DFT results

ThSb2 (P4/nmm) was studied in DFT (PBEsol), where its ΔE_f equals -0.80 eV/atom.

D8m pentamolybdenum trisilicide was studied in DFT (PBE), where its ΔE_f equals -0.40 eV/atom. When it is measured, the formation enthalpy is -0.4014 eV/atom (tetragonal).

Ag3 Nb1 Se4 (Ima2, #46) was studied in PET-OMAD-S (machine-learned potential), where its ΔE_f equals -0.19 eV/atom.

Se6 Si1 W6 Zn1 (P-6, #174) was studied in WC, where its ΔE_f equals -0.03 eV/atom.

Cd1 O4 Sn3 (P4mm, #99) was studied in DFT (PBE) (remark: doubtful: it includes the strain energy of another functional's geometry), where its ΔE_f equals -1.02 eV/atom.

Hg1 Pb1 S1 Se1 (Pmm2, #25) was studied in DFT (PBEsol), where its ΔE_f equals -0.26 eV/atom.

La1 Re1 Zn2 (P4/mmm, #123) was studied in DFT (PBE) (remark: doubtful: it includes the strain energy of another functional's geometry), where its ΔE_f equals 0.24 eV/atom.

Bi1 Cl9 K3 Sb1 (P3m1, #156) was studied in DFT (PBE), where its ΔE_f equals -1.41 eV/atom.

Within r2SCAN meta-GGA, MoW2GeSi5 (Cm) (remark: doubtful: it includes the strain energy of another functional's geometry) is found to have a ΔE_f of -0.28 eV/atom.

Ga1 In1 Se3 (P6_3/mmc, #194) was studied in PET-MAD-S 1.6 (machine-learned potential), where its ΔE_f equals -0.50 eV/atom.

TaAl (P4/mmm) was studied in PET-OMAD-S (machine-learned potential), where its ΔE_f equals -0.23 eV/atom. Measurements on TaAl (phase not stated) find a formation enthalpy of -19.2 kcal/mol (298 K).

Within LAK, Al3 In1 O6 (Cm, #8) (remark: doubtful: it includes the strain energy of another functional's geometry) is found to have a ΔE_f of -2.84 eV/atom.

Within DFT-LDA, Al2 As2 Ga3 P3 (R3m, #160) is found to have a ΔE_f of -0.43 eV/atom.

Au1 I4 In1 (R-3m, #166) was studied in PBE+D3(BJ), where its ΔE_f equals -0.46 eV/atom.

Al4 C5 W1 (R-3m, #166) was studied in MACE-MPA-0 (machine-learned potential), where its ΔE_f equals 0.29 eV/atom.

Within MACE-MPA-0 (machine-learned potential), Ag3 Sn2 Zn3 (Pm, #6) is found to have a ΔE_f of 0.03 eV/atom.

Within DFT-LDA, Hg2 S2 Se1 Zn1 (Cm, #8) is found to have a ΔE_f of -0.41 eV/atom.

Within PBE+D4, Al1 Au1 (R-3m, #166) (remark: doubtful: it includes the strain energy of another functional's geometry) is found to have a ΔE_f of -0.27 eV/atom. As measured, Al1 Au1 (phase not stated) has a formation enthalpy of -0.401 eV/atom (assumed ordered).

Within DFT (PBE), Hf1 I8 Zr1 (P2, #3) (remark: doubtful: it includes the strain energy of another functional's geometry) is found to have a ΔE_f of -1.08 eV/atom.

Within optB88-vdW, C1 Hf1 Mo1 N1 (R3m, #160) (remark: doubtful: it includes the strain energy of another functional's geometry) is found to have a ΔE_f of -1.01 eV/atom.

As2 Ga3 P1 (P3m1, #156) was studied in PBE+D3(BJ), where its ΔE_f equals -0.32 eV/atom.

Au1 Ca6 In1 (C2/m, #12) was studied in WC (remark: doubtful: it includes the strain energy of another functional's geometry), where its ΔE_f equals -0.29 eV/atom.

Within r2SCAN+D3(BJ), Ga4 S1 Se3 (P3m1, #156) is found to have a ΔE_f of -0.71 eV/atom.

Al1 Bi2 O6 Ti1 (R3, #146) was studied in DFT (PBEsol), where its ΔE_f equals -2.15 eV/atom.